First-principles data

Q: What does LDA give for CsSbTe2 in R3m (strained +2.4% in shear between [0001] and [11-20]) (remark: doubtful)?
A: The hole effective mass (harmonic mean over directions) is 1.364 m_0.